Calculated properties

Crystal  Symmetry  Theory  Formation energy [eV/atom]
AgPd3Ni2  P4/mmm  r2SCAN meta-GGA  0.01
Be7C2N2  I4/mmm  r2SCAN meta-GGA  -0.65